Simulation summary

r²SCAN+rVV10 gives TeSe₅ (C2, No. 5) a root-mean-square displacement of tellurium atoms along a at 298 K of 0.125 angstrom and a root-mean-square displacement of selenium atoms along a at 298 K of 0.139 angstrom.
r²SCAN+rVV10 gives Cu₂CdSnTe₃S (Cm, No. 8) a root-mean-square displacement of sulfur atoms along a at 298 K of 0.110 angstrom, a r.m.s. amplitude of vibration of sulfur parallel to the b axis at 298 K of 0.115 angstrom and an rms displacement of S along c at 298 K of 0.106 angstrom.
r²SCAN+rVV10 gives AgZnInTe₃ (Cm, No. 8) a root-mean-square displacement of silver atoms along a at 298 K of 0.174 angstrom, a r.m.s. amplitude of vibration of silver parallel to the b axis at 298 K of 0.180 angstrom, an rms displacement of Ag along c at 298 K of 0.177 angstrom, a root-mean-square displacement of zinc atoms along a at 298 K of 0.135 angstrom, a r.m.s. amplitude of vibration of zinc parallel to the b axis at 298 K of 0.144 angstrom and an rms displacement of Zn along c at 298 K of 0.145 angstrom.
r²SCAN+U gives AgNi₂TeO₆ (P1, No. 1) a root-mean-square displacement of silver atoms along a at 298 K of 0.073 angstrom, a r.m.s. amplitude of vibration of silver parallel to the b axis at 298 K of 0.070 angstrom, an rms displacement of Ag along c at 298 K of 0.075 angstrom, a root-mean-square displacement of nickel atoms along a at 298 K of 0.069 angstrom, a r.m.s. amplitude of vibration of nickel parallel to the b axis at 298 K of 0.070 angstrom and an rms displacement of Ni along c at 298 K of 0.071 angstrom.